Computed values

Task: estimate the transition-state theory on r2SCAN+rVV10 (no better than guessing on published processes) result for the initial uptake of tetrakis(dimethylamido)hafnium after the inhibitor pyrrole (100 Pa; a layer with a one-molecule gap in each cell wherever it stays) on bare W(110) versus amorphous Si3N4 with 4.3 NH2 and 4.3 NH per nm² (precursor at 10 Pa) (remark: this method missed its lab check on sticking probabilities; first steps on ideal surfaces, not a film's selectivity; one patch of a glass that a learned potential made; the slab has a lower form; this approach missed its lab check on selectivity; uptake on Si3N4 is rough; uptake on W(110) may be too low).
Answer: log10 of the relative uptake rate on W(110) versus Si3N4 at 150 °C 0.8, log10 of the relative uptake rate on W(110) versus Si3N4 at 250 °C 1.6 and log10 of the relative uptake rate on W(110) versus Si3N4 at 350 °C 1.3